Computed values

1. gas-phase dissociation MgCp(vinyl) → Mg(vinyl) + Cp: B2GP-PLYP-D3(BJ)//ωB97X-D3(BJ) (remark: not checked against measurements) bond dissociation energy at 0 K 3.64 eV